BuPO3H2 adsorbed on hydroxylated anatase TiO2(001), with 4.7 terminal OH per nm², coverage 0.78 × 10¹⁴ cm⁻², molecular state by r2SCAN+rVV10 (remark: the real surface's reconstruction is left out) -> net Bader charge on the adsorbate 0.08 e, vacuum level shift on adsorption -0.63 eV
sublimation 1/2 Ti2(OiPr)4Cl4(s) → TiC6Cl2H14O2(g), molecular solid, space group: P21/c, formula units per primitive cell: 2 by PBE0-D4//rev-vdW-DF2 (remark: the same calculation in rev-vdW-DF2 missed its lab check on differences between like compounds) -> static sublimation energy (no vibrations) 91.9 kJ/mol, sublimation enthalpy at 298 K 86.7 kJ/mol
NiSi (nickel monosilicide) in Pnma, random distribution of interstitial carbon, 3.1 defects per 100 lattice sites, starting position selected by DFT screening, no phonons, orientationally averaged by r2SCAN + Kubo-Greenwood on PBEsol geometries (remark: not checked against measurements; the interstitials may not be on their most stable site; another site could change it twofold or more) -> residual resistivity 73.2 μΩ cm, residual resistivity per defect concentration 23 μΩ cm per % of sites
Y-doped wurtzite GaN with Y on 8.33% of cation sites, (0001) layer biaxially strained by -1%, one Ga44Y4N48 quasirandom cell, no configurational averaging by r2SCAN+rVV10 -> mean Born effective charge of Ga (perpendicular to c) 2.64 e, mean Born effective charge of Ga (along c) 2.78 e, mean Born effective charge of Y (perpendicular to c) 3.24 e, mean Born effective charge of Y (along c) 3.44 e, mean Born effective charge of N (perpendicular to c) -2.69 e, mean Born effective charge of N (along c) -2.83 e
a-In-Ga-O (cation ratio In:Ga = 3:1), O atom (bonded to 2 In and 1 Ga; 3.38 Å from the defect) at interstitial H (charge -1; as H on metal; nearest metals In at 1.8 Å, In at 2.0 Å, Ga at 2.8 Å, In at 3.0 Å and Ga at 3.1 Å) by HSE06 on r2SCAN geometries (remark: such values missed their lab check; a learned potential made the glass; usually not the lowest form at this charge) -> quadrupole coupling C_Q of ¹⁷O 4.18 MHz
a-HfSiO4, reaction Hf-O + NH3 → Hf-NH2 + H-O of one molecule with one Hf-O bond, one site picked for a low TS, d(Hf–O) = 1.93 Å, CN(attacked Hf) = 6 O, CN(leaving O) = 2 Hf, θ(Hf–O–Hf) = 144°, pre-reactive complex by r2SCAN+rVV10 (remark: a learned potential made the glass; other bonds change too) -> distance from the attacked Hf to the leaving O 1.95 Å, distance from the attacked Hf to the molecule's N 3.05 Å, distance from the molecule's N to the transferred H 1.04 Å, distance from the leaving O to the transferred H 1.66 Å
gas-phase dissociative electron attachment e⁻ + GaMe2(GeH3) → GaMe(GeH3)⁻ + CH3 by B2GP-PLYP-D3(BJ)//ωB97X-D3(BJ) (remark: not checked against measurements) -> thermochemical threshold energy at 0 K 1.57 eV
dissociation of adsorbed MoOF4 into adsorbed MoF4 and O on Mo(321) by harmonic transition-state theory on RPBE//rev-vdW-DF2 (remark: it probably has a faster way to split; no saddle, as the path falls straight to the products) -> log10 of the forward rate constant in s⁻¹ (200 °C) 9.0, log10 of the forward rate constant in s⁻¹ (300 °C) 9.6, log10 of the forward rate constant in s⁻¹ (400 °C) 10.0, log10 of the backward rate constant in s⁻¹ (300 °C, per site at unit coverages) 0.1, log10 of the reaction probability per collision from the gas (300 °C) 0.0
reaction RhO(cod)* → Rh(cod)* + O* on Rh(111), cod: 1,5-cyclooctadiene by optB88-vdW//rev-vdW-DF2 (remark: the same calculation in rev-vdW-DF2 missed its lab check) -> activation barrier from the adsorbed reactant 0.11 eV
underdense amorphous InGaZnO4 of density 4.75 g/cm³, Ga atom (bonded to 4 O; 3.25 Å from the defect) at an O vacancy holding two H (charge +2; as one H on metal and a hydroxyl; the missing O was bonded to 2 In, 1 Ga and 1 Zn; nearest metals Zn at 2.0 Å, Ga at 2.1 Å, In at 2.6 Å, In at 2.7 Å and Ga at 3.3 Å) by LAK on r2SCAN geometries (remark: such values missed their lab check; a learned potential made the glass) -> quadrupole coupling C_Q of ⁷¹Ga -17.9 MHz
amorphous In-Ga-Zn oxide (In:Ga:Zn = 2:1:2), O atom (bonded to 2 Ga and 1 Zn; to 1 In and 2 Ga without the defect; 3.17 Å from the defect) at an O vacancy holding two H (charge 0; as two H on metals; the missing O was bonded to 2 In and 2 Zn; nearest metals In at 2.2 Å, In at 2.2 Å, Zn at 2.6 Å, Zn at 3.1 Å and In at 3.7 Å) by LAK on r2SCAN geometries (remark: such values missed their lab check; a learned potential made the glass) -> quadrupole coupling C_Q of ¹⁷O 4.04 MHz
reaction of HF with Si(OH)(GeH3)2(SiH3) in water to give SiF(OH)(GeH3)2 and SiH4, 1 mol dm⁻³ in pure water, undissociated forms, no explicit solvent by ωB97M-V/C-PCM//B3LYP-D4 (remark: checked against only a few measurements) -> Gibbs energy of reaction at 25 °C -136.0 kJ/mol